Computed values

AlB2P2Sb (P3m1); PBE+D3(BJ); minimum optical phonon frequency ω_min at the Γ point (imaginary modes negative) 97.05 cm-1
tetragonal InGaAl2N4 (P-42m), pressurized to 5 GPa; DFT (PBE); minimum optical phonon frequency ω_min at the Γ point (imaginary modes negative) 151.6 cm-1
Mo2SSe3, 2D sheet; Stillinger-Weber (force field); minimum optical phonon frequency ω_min at the Γ point (imaginary modes negative) 123.9 cm-1
tetragonal BaPbHf2O6 (P4/mmm); DFT (PBEsol); minimum optical phonon frequency ω_min at the Γ point (imaginary modes negative) -75.03 cm-1
Sc2InGaO6 (Cm); SevenNet-0+D3(BJ) (machine-learned potential); minimum optical phonon frequency ω_min at the Γ point (imaginary modes negative) 23.36 cm-1
TiCu (P-6m2); SevenNet-l3i5 (machine-learned potential); minimum optical phonon frequency ω_min at the Γ point (imaginary modes negative) 114.4 cm-1
anatase (TiO2), uniaxially strained by +2% along [001]; revPBE; minimum optical phonon frequency ω_min at the Γ point (imaginary modes negative) 107.8 cm-1
monoclinic GaAl3Sb2As2 (Pm), uniaxial [010] strain of +2%, laterally clamped; DFT (r2SCAN); minimum optical phonon frequency ω_min at the Γ point (imaginary modes negative) 57.60 cm-1
hexagonal Zr3RuN4 (P-6m2); PET-OMAD-S (machine-learned potential); minimum optical phonon frequency ω_min at the Γ point (imaginary modes negative) -285.5 cm-1
cubic PbHfO3 (Pm-3m); DFT (PBE); minimum optical phonon frequency ω_min at the Γ point (imaginary modes negative) -103.8 cm-1
trigonal In3PAs2 (P3m1); GFN1-xTB (tight binding); minimum optical phonon frequency ω_min at the Γ point (imaginary modes negative) 19.37 cm-1
wurtzite AlN (P63mc), +1.5% biaxial strain in the (0001) plane, other dimensions held; DFT (PBE); minimum optical phonon frequency ω_min at the Γ point (imaginary modes negative) 240.0 cm-1; ε∞ (isotropic average) 4.603; vs observed: unstrained AlN (P63mc): electronic permittivity = 4.6
orthorhombic TaNbW2Se8 (Cmmm); PET-OMAD-S (machine-learned potential); minimum optical phonon frequency ω_min at the Γ point (imaginary modes negative) 15.40 cm-1
hexagonal Ge3Sn (P-6m2); GFN1-xTB (tight binding); minimum optical phonon frequency ω_min at the Γ point (imaginary modes negative) 28.83 cm-1
orthorhombic WMoSi4 (Cmmm); PET-OMAD-S (machine-learned potential); minimum optical phonon frequency ω_min at the Γ point (imaginary modes negative) 181.5 cm-1
cubic HgSe2 (Pa-3), using the HgS2 cell parameters; MACE-MPA-0 (machine-learned potential); minimum optical phonon frequency ω_min at the Γ point (imaginary modes negative) -31.71 cm-1